Crystal, Space group, System, Functional, DOS near EF (about ±0.4 eV) [states/eV per atom]
Ti3Nb2CN4, Cm, "Ta substituting for Nb (next to 2 C and 4 N), 16.7% Ta", vdW-DF-cx, 0.397
ordered Ta0.5Nb0.5WC2, No. 156, "neutral Nb-on-Ta antisite (Nb_{Ta}), 32-atom cell", DFT (PBEsol), 0.355
ordered Hf0.5Zr0.5SeTe, No. 156, -, DFT-LDA, 0.217
Ba2Ni5Ge4, No. 12, -, r2SCAN meta-GGA, 0.556